Simulation summary

crystal; symmetry; system; method; remark; result
YPb2SbO6; C2/m, No. 12; +1.5% shear strain between [001] and [010]; r2SCAN+SOC; -; "E(ε) − E(0) 0.660 meV/atom; shear stress 0.983 GPa"
ZnBiI; Cmcm, No. 63; +1.6% uniaxial strain along [001], other dimensions held; r2SCAN+D3(BJ); -; "E(ε) − E(0) 1.429 meV/atom; tension-positive uniaxial stress 0.786 GPa"
Ga3AlPAs3; Pmm2, No. 25; +1.5% biaxial strain in the (001) plane; PET-OMAD-S (machine-learned potential); -; "E(ε) − E(0) 3.108 meV/atom; average in-plane normal stress (+ tensile, − compressive) 1.470 GPa"
Cu3AsSe4; I-42m; +1.6% uniaxial strain along [001], other dimensions held; PET-OMAD-S (machine-learned potential); -; "E(ε) − E(0) 1.431 meV/atom; tension-positive uniaxial stress 1.358 GPa"
chalcopyrite MgSiN2; I-42d, No. 122; +3% biaxial strain in the (001) plane, other dimensions held; DFT-LDA; -; "E(ε) − E(0) 22.85 meV/atom; average in-plane normal stress (+ tensile, − compressive) 11.34 GPa"
KF; Fm-3m, No. 225; +1.6% biaxial strain in the (111) plane; DFT (r2SCAN); -; "E(ε) − E(0) 1.095 meV/atom; average in-plane normal stress (+ tensile, − compressive) 0.774 GPa"
NaBrF2; P63/mmc, No. 194; -1.5% uniaxial strain along [0001]; rSCAN; -; "E(ε) − E(0) 0.881 meV/atom; tension-positive uniaxial stress -0.820 GPa"
W2S3Te; P3m1; -1% uniaxial strain along [11-20]; rVV10; -; "E(ε) − E(0) 1.226 meV/atom; tension-positive uniaxial stress -1.954 GPa"
Cs2KRbCa4Sb4; I4mm, No. 107; -0.5% uniaxial strain along [100]; vdW-DF-cx; -; "E(ε) − E(0) 0.101 meV/atom; tension-positive uniaxial stress -0.163 GPa"
TiAgCu4; F-43m, No. 216; +3% shear strain between [001] and [110]; EAM (force field); -; "E(ε) − E(0) 2.284 meV/atom; shear stress 1.759 GPa"
ordered Ta0.5Nb0.5Bi; Pmm2, No. 25; +2% biaxial strain in the (010) plane; DFT (r2SCAN); doubtful; E(ε) − E(0) 5.422 meV/atom
palmierite-type Ba3V2O8; -; -1.5% uniaxial strain along [1-100]; DFT (r2SCAN); -; "E(ε) − E(0) 0.934 meV/atom; tension-positive uniaxial stress -1.256 GPa"